DFT results

CsRbH2Br2Cl2 (space group #5) / PBEsol / bulk modulus B_0 12 GPa
Ag3ScAl2O6 (space group #12) / PBEsol / bulk modulus B_0 157 GPa
SrLaAsS (space group R3m) / PBEsol / bulk modulus B_0 58 GPa
KRbCd2F6 (space group #225) / PBEsol / bulk modulus B_0 63 GPa
Pb3TeO4I2 (space group Amm2) / PBEsol / bulk modulus B_0 45 GPa
As3SeS2Cl3 (space group #146) / rVV10 / bulk modulus B_0 33 GPa
InAuZrTe3 (space group P21/m) / PBEsol / bulk modulus B_0 34 GPa
VCo4Al5 (space group P4/mmm) / SevenNet-0 (machine-learned potential) / bulk modulus B_0 175 GPa
Ru3Rh3Co (space group #160) / MACE-MPA-0 (machine-learned potential) / bulk modulus B_0 282 GPa
Ni2Co8Pt (space group #12) / MACE-MPA-0 (machine-learned potential) / bulk modulus B_0 216 GPa
TaRu3Si2 (space group P4/mmm) / PBEsol / bulk modulus B_0 276 GPa
BaAs2P (space group #12) / PET-OMAD-S (machine-learned potential) / bulk modulus B_0 40 GPa
Pt4Ni3Sn (space group #139) / SevenNet-0 (machine-learned potential) / bulk modulus B_0 199 GPa
HfPd4Zn5 (space group #123) / PBEsol / bulk modulus B_0 154 GPa
SrCaTe4 (space group #125) / SevenNet-0 (machine-learned potential) / bulk modulus B_0 34 GPa
Ni2CuAl (space group #47) / PET-OMat-S (machine-learned potential) / bulk modulus B_0 167 GPa
Ba3Au3In6Si2Ge (space group #42) / PET-OMat-S (machine-learned potential) / bulk modulus B_0 49 GPa
Pt6Al7InSi (space group P1) / MACE-MPA-0 (machine-learned potential) / bulk modulus B_0 151 GPa
PbZnSeTe (space group #156) / rVV10 / bulk modulus B_0 26 GPa
RbMoTeO6 (space group #149) / PET-MAD-S 1.6 (machine-learned potential) / bulk modulus B_0 51 GPa
SrMg2SnSi (space group #107) / LDA / bulk modulus B_0 51 GPa
AgZnPS2O2 (space group #5) / PBEsol / bulk modulus B_0 44 GPa
Mg2SnSiAs4 (space group #82) / PBEsol / bulk modulus B_0 56 GPa
Ba3Sr5Ca2Zn2 (space group Imm2) / r2SCAN / bulk modulus B_0 14 GPa
TiVGe (space group #129) / MACE-MPA-0 (machine-learned potential) / bulk modulus B_0 160 GPa
Zr4ZnIn (space group C2/m) / PBEsol / bulk modulus B_0 103 GPa
ZrTa7C4 (space group #156) / PBEsol / bulk modulus B_0 249 GPa
TaVMo (space group #129) / PBEsol / bulk modulus B_0 223 GPa
Fe5PtPd3Ni (space group #99) / PET-OMat-S (machine-learned potential) / bulk modulus B_0 116 GPa
WCoGe2Si2 (space group #123) / HSE06 / bulk modulus B_0 195 GPa
Ca5PdAg4 (space group #123) / PBEsol / bulk modulus B_0 46 GPa
Hf3Mo2Pd (space group Cmmm) / MACE-MPA-0 (machine-learned potential) / bulk modulus B_0 156 GPa